Computed values

With DFT-r2SCAN, we obtain for LiSr2NH2 (Pnma) a magnitude of e²qQ/h at the N site of 0.880 MHz and a highest N NQR frequency of 0.811 MHz.

Calculations on AsHg₃S₃Sb (P2₁/c) with r2SCAN+rVV10 yield a mean Hg Bader volume of 25.8 Å3, a mean Sb Bader volume of 22.9 Å3, a mean As Bader volume of 24.4 Å3 and a mean S Bader volume of 25.5 Å3.

Calculations on AgBr₅KY (C2/c) with r2SCAN+rVV10 yield a hole effective mass at 5° from [101̄] of 2.1 m₀, a m*h,b of 3.5 m₀ and a hole effective mass at 3° from [101] of 5.6 m₀.

Calculations on RhGeTe (Pbca) with r2SCAN shifted to the HSE06 gap yield a calculated energy difference ΔE (absorption onset minus band gap) of 0.61 eV, a direct-transition absorption onset at α = 10 × 10⁴ cm⁻¹ of 1.38 eV, a direct optical absorption coefficient α at λ = 589 nm of 44 per μm and a photovoltaic efficiency limit of a 0.5 μm film from direct optical transitions of 15.6 %.

Calculations on AgHgPaBr6 (P-31c) with r2SCAN+rVV10 yield a closest Pa–Br contact distance of 2.72 Å, a closest Ag–Br contact distance of 2.84 Å and a closest Hg–Br contact distance of 3.55 Å.

Calculations on Y5SiSe5 (C2/m) with r2SCAN+rVV10 yield an imaginary part of the interband dielectric function at 3 eV of 4.4 and an imaginary part of the interband dielectric function at 5 eV of 6.7.

Calculations on BaF₄H₂O₂Te (Pmn2₁) with DFT-r2SCAN yield a ΔE_hull of 38 meV atom⁻¹, a cohesive energy per atom of 4.09 eV per atom, a ρ of 4.56 g/cm3 and a formation energy with SOC of -2.263 eV per atom.

With DFT-r2SCAN, we obtain for MnSe₂Zn (R3m) a θCW of -485 K.